compound & symmetry & system & theory & remark & result \\
\hline
Na2TlInI4 & P2/m & - & LDA & - & hole conductivity effective mass (directional harmonic mean) 0.636 m_0 \\
CsLiPtF6 & P312 & - & SCAN & - & calculated lowest direct band-gap energy E$_{dir}$ 3.605 eV \\
LiNbS$_3$ & R3c & - & PBEsol & doubtful & ε$_∞$ (isotropic average) 19.16; directionally averaged long-wavelength refractive index 4.378 \\
MgVO$_3$ & Cmcm & -3% uniaxial strain along [001], other dimensions held & r²SCAN & - & lowest q = 0 optical phonon frequency ν$_{opt}$ (minus sign if imaginary) 82.31 cm^-1 \\